DFT results

When KMnP₂Se₇ (P1) is calculated with HSE, the calculated bandgap is 0.16 eV.
When C₂₀H₁₃ClO₃ (P1̄) is calculated with r2SCAN+rVV10, the number of electrons in occupied 3p states per Cl atom is 5.0 and the mean energy of the filled chlorine 3p states measured from the valence band edge is -2.71 eV.
When Y₂Ga₂Al₃ (C2/m) is calculated with r²SCAN, the mean imaginary part of the interband dielectric function from 800 to 2500 nm is 38.
We ran r²SCAN on RbNaTcO4 (I-4) and found that its net spin moment is 0.14 Bohr magnetons per atom.